DFT results

Within r2SCAN+D3(BJ), Zr2O2TeS [Cm, #8] is found to have an enthalpy of mixing ΔH_mix from the P63mc end members ZrOTe and ZrOS of 44.22 meV/atom.